Computed values

Task: estimate the PW91 result for Sc9Al6C2N13 (Cm) (far pair) (remark: doubtful: it includes the strain energy of another functional's geometry).
Answer: pair binding energy (negative = bound) -0.086 eV

Task: estimate the PBEsol result for Mg3Ni18Pt2B6 (Fmm2) (middle pair).
Answer: pair binding energy (negative = bound) -0.071 eV

Q: What does AM05 give for Zr4Nb2CN5 (P3m1) (distant pair) (remark: doubtful: it includes the strain energy of another functional's geometry)?
A: The pair binding energy (negative = bound) is -0.522 eV.

Task: estimate the PBE result for GeSn3PO7 (P1) (close pair).
Answer: pair binding energy (negative = bound) -2.183 eV

Q: What does PET-OMAD-S (machine-learned potential) give for Pd5AuAl9 (P31m) (middle dopant pair)?
A: The pair binding energy (negative = bound) is 0.064 eV.

Task: estimate the LDA result for In6Te7Se (Pm) (middle pair) (remark: doubtful: it includes the strain energy of another functional's geometry).
Answer: pair binding energy (negative = bound) 0.017 eV

Task: estimate the r2SCAN result for Mo4S2AsTe5 (P3m1) (distant pair) (remark: doubtful: it includes the strain energy of another functional's geometry).
Answer: pair binding energy (negative = bound) 0.344 eV

Task: estimate the r2SCAN result for AlPb5S2Se2Te2 (Cm) (far pair) (remark: doubtful).
Answer: pair binding energy (negative = bound) 0.226 eV

Task: estimate the r2SCAN result for Sn2Re2AsS7 (Cm) (distant pair) (remark: doubtful: it includes the strain energy of another functional's geometry).
Answer: pair binding energy (negative = bound) 0.266 eV

Q: What does SCAN give for Mg4Zn2O5Cl (P3m1) (distant pair) (remark: doubtful: it includes the strain energy of another functional's geometry)?
A: The pair binding energy (negative = bound) is 0.414 eV.

Q: What does SevenNet-l3i5 (machine-learned potential) give for In2Si25C27 (Imm2) (close pair)?
A: The pair binding energy (negative = bound) is 0.399 eV.

Task: estimate the r2SCAN result for Na5MgAg2O4 (C2) (near configuration) (remark: doubtful: it includes the strain energy of another functional's geometry).
Answer: pair binding energy (negative = bound) -0.361 eV

Task: estimate the LDA result for AgCu7PbN3 (Cm) (distant pair) (remark: doubtful: it includes the strain energy of another functional's geometry).
Answer: pair binding energy (negative = bound) -0.740 eV

Task: estimate the PBEsol result for Sr6Si4Sb7Se (P1) (distant pair).
Answer: pair binding energy (negative = bound) -0.005 eV

Q: What does LDA give for Cd2YZn5O8 (P1) (distant pair) (remark: doubtful: it includes the strain energy of another functional's geometry)?
A: The pair binding energy (negative = bound) is 0.915 eV.

Task: estimate the r2SCAN result for Si6CN7 (Pm) (middle pair) (remark: doubtful: it includes the strain energy of another functional's geometry).
Answer: pair binding energy (negative = bound) -0.097 eV

Q: What does PBE give for Li4Pt4ZnGa7 (Fd-3m) (distant pair) (remark: doubtful: it includes the strain energy of another functional's geometry)?
A: The pair binding energy (negative = bound) is 0.017 eV.

Q: What does r2SCAN give for Cd9TeSe8 (Cm) (near configuration)?
A: The pair binding energy (negative = bound) is 0.005 eV.

Q: What does PBE give for Ge3Si3SeN7 (R3) (close pair) (remark: doubtful: it includes the strain energy of another functional's geometry)?
A: The pair binding energy (negative = bound) is -2.688 eV.

Q: What does r2SCAN give for Sc6Ga2CN7 (R-3m) (middle pair)?
A: The pair binding energy (negative = bound) is -0.082 eV.

Q: What does PBEsol give for ZnAg5Sb2 (C2) (far pair) (remark: doubtful: the reference from which the result counts may be unsound)?
A: The pair binding energy (negative = bound) is -0.027 eV.

Q: What does r2SCAN+rVV10 give for Hf12As2S19Se3 (R3) (middle dopant pair) (remark: doubtful: it includes the strain energy of another functional's geometry)?
A: The pair binding energy (negative = bound) is -0.118 eV.

Task: estimate the rVV10 result for Tl6SeI5 (P1) (middle dopant pair).
Answer: pair binding energy (negative = bound) -0.602 eV

Task: estimate the MACE-MPA-0 (machine-learned potential) result for Ga3Al9O16N2 (P1) (middle dopant pair).
Answer: pair binding energy (negative = bound) 0.817 eV

Task: estimate the r2SCAN+SOC result for W9Ga2Si16 (P1) (distant pair) (remark: doubtful: it includes the strain energy of another functional's geometry).
Answer: pair binding energy (negative = bound) 0.143 eV

Task: estimate the SevenNet-l3i5 (machine-learned potential) result for Hf9Si9C16P2 (R3m) (distant pair).
Answer: pair binding energy (negative = bound) 0.296 eV

Q: What does LDA give for MgCdZn4O5Cl (P1) (distant pair) (remark: doubtful: it includes the strain energy of another functional's geometry)?
A: The pair binding energy (negative = bound) is 0.160 eV.